Calculated properties

compound  space group  theory  result
Ag2AlS3  Imm2  r²SCAN  ε″ (interband, 3 eV) 0.60; ε″ (interband, 5 eV) 5.1
Ti4In3  P6/mmm, no. 191  r²SCAN  ε″ (interband, 0.5 eV) 94; ε″ (interband, 0.75 eV) 56; ε″ (interband, 1 eV) 33; ε″ (interband, 1.25 eV) 25; ε″ (interband, 1.5 eV) 22; ε″ (interband, 2 eV) 18
SrPt3Bi3  P63/m, no. 176  r²SCAN+rVV10  ε″ (interband, 0.5 eV) 74; ε″ (interband, 0.75 eV) 41; ε″ (interband, 1 eV) 24; ε″ (interband, 1.25 eV) 18; ε″ (interband, 1.5 eV) 16; ε″ (interband, 2 eV) 18
Sc2CuGa3  Pmm2  r²SCAN  ε″ (interband, 3 eV) 14; ε″ (interband, 5 eV) 12
CeRu2B2  Fddd, no. 70  r²SCAN  ε″ (interband, 3 eV) 16; ε″ (interband, 5 eV) 9.1
Sc8Ge3AsTe4  R-3m, no. 166  r²SCAN  ε″ (interband, 0.5 eV) 0.61; ε″ (interband, 0.75 eV) 2.4; ε″ (interband, 1 eV) 8.3; ε″ (interband, 1.25 eV) 13; ε″ (interband, 1.5 eV) 16; ε″ (interband, 2 eV) 14
Ti8C4N3  C2/m, no. 12  r²SCAN  ε″ (interband, 3 eV) 12; ε″ (interband, 5 eV) 11
Zr3CS3  P21/m, no. 11  r²SCAN  ε″ (interband, 3 eV) 8.6; ε″ (interband, 5 eV) 7.6
Ag7Al  P4/mmm, no. 123  r²SCAN  ε″ (interband, 3 eV) 3.6; ε″ (interband, 5 eV) 3.7
TlCuScSe3  P21/m, no. 11  r²SCAN+rVV10  ε″ (interband, 3 eV) 5.6; ε″ (interband, 5 eV) 9.4
La2Cu2Zn  Cmmm, no. 65  r²SCAN  ε″ (interband, 3 eV) 7.8; ε″ (interband, 5 eV) 6.3
Ta7W  R-3m, no. 166  r²SCAN  ε″ (interband, 0.5 eV) 40; ε″ (interband, 0.75 eV) 13; ε″ (interband, 1 eV) 7.6; ε″ (interband, 1.25 eV) 7.2; ε″ (interband, 1.5 eV) 7.6; ε″ (interband, 2 eV) 9.2
Y4Ni2In5  P2/m  r²SCAN  ε″ (interband, 3 eV) 13; ε″ (interband, 5 eV) 6.4
Ba3Cu2In9  Immm  r²SCAN  ε″ (interband, 0.5 eV) 75; ε″ (interband, 0.75 eV) 60; ε″ (interband, 1 eV) 39; ε″ (interband, 1.25 eV) 32; ε″ (interband, 1.5 eV) 27; ε″ (interband, 2 eV) 24
La2Pt3CuSi4  P-4m2, no. 115  r²SCAN  ε″ (interband, 0.5 eV) 49; ε″ (interband, 0.75 eV) 34; ε″ (interband, 1 eV) 26; ε″ (interband, 1.25 eV) 21; ε″ (interband, 1.5 eV) 15; ε″ (interband, 2 eV) 12
NiRh4CuGa2  P4/mmm, no. 123  r²SCAN  ε″ (interband, 3 eV) 14; ε″ (interband, 5 eV) 6.1
Sc2IrZn  P4/mmm  r²SCAN  ε″ (interband, 0.5 eV) 61; ε″ (interband, 0.75 eV) 38; ε″ (interband, 1 eV) 21; ε″ (interband, 1.25 eV) 21; ε″ (interband, 1.5 eV) 21; ε″ (interband, 2 eV) 14
La6RuIr2Br3  C2/m, no. 12  r²SCAN+rVV10  ε″ (interband, 0.5 eV) 23; ε″ (interband, 0.75 eV) 22; ε″ (interband, 1 eV) 11; ε″ (interband, 1.25 eV) 5.3; ε″ (interband, 1.5 eV) 5.6; ε″ (interband, 2 eV) 9.3
Ba2GeSi2  C2/m, no. 12  r²SCAN  ε″ (interband, 3 eV) 14; ε″ (interband, 5 eV) 7.4
Ga8Al3  C2/m, no. 12  r²SCAN  ε″ (interband, 3 eV) 3.7; ε″ (interband, 5 eV) 0.75
SrLaAgZn  P4mm  r²SCAN  ε″ (interband, 0.5 eV) 86; ε″ (interband, 0.75 eV) 49; ε″ (interband, 1 eV) 35; ε″ (interband, 1.25 eV) 26; ε″ (interband, 1.5 eV) 19; ε″ (interband, 2 eV) 11
SrNiCuGa  R3m, no. 160  r²SCAN  ε″ (interband, 3 eV) 6.0; ε″ (interband, 5 eV) 4.4
MnNi9Ga2  P4/mmm, no. 123  r²SCAN  ε″ (interband, 3 eV) 12; ε″ (interband, 5 eV) 7.4
TaV2Ga2  C2/m  r²SCAN  ε″ (interband, 0.5 eV) 52; ε″ (interband, 0.75 eV) 45; ε″ (interband, 1 eV) 38; ε″ (interband, 1.25 eV) 35; ε″ (interband, 1.5 eV) 31; ε″ (interband, 2 eV) 23